Computed values

formula, space group, case, method, remark, result
3C-SiC, F-43m, "C on Si's site next to O on C's site, 3C polytype, charge +1, C3v symmetry, local vibrational mode: the 2nd highest of 2, mostly of atoms other than the defect's C and O, 2-fold degenerate, in a phonon gap", r2SCAN, "its lab check passed, but had no case like this", harmonic wavenumber 706 cm-1
α-cristobalite SiO2(101) surface with 4.9 single silanol groups per nm², -, "band of the Si-O stretch of OH bonded to Si (mixed with the bend of OH bonded to Si; motion of the slab's own bonds; 9 modes per cell) at the reacting site before the step O-H* + Hf(OiPr)4 → O-Hf(OiPr)3* + iPrOH, slab model with a cell area of 1.6 nm²", rev-vdW-DF2, such values missed their lab check in r2SCAN+rVV10, harmonic wavenumber (intensity-weighted mean) 900 cm-1
adsorbate-free Ir(111), -, "gain peak (mostly the antisymmetric deformation of CH3 bonded to N; the lower in wavenumber of 2 such) in the infrared difference spectrum (after less before, reacting groups only, field normal to the surface, 20 cm-1 line width) of the step Ti(NMe2)4 → Ti(NMe2)3* + NMe2*, slab model with a cell area of 1.0 nm²", r²SCAN+rVV10, such values missed their lab check in r2SCAN+rVV10; the product may have lower forms, harmonic wavenumber 1436 cm-1
alpha-Al2O3, "R-3c, No. 167", "C-Zn pair (C_{Al}–Zn_{Al}), charge +1, C1 symmetry, local vibrational mode: the 2nd highest of 3", PBEsol at r²SCAN's lattice, "its lab check passed, but had no case like this", harmonic wavenumber 1358 cm-1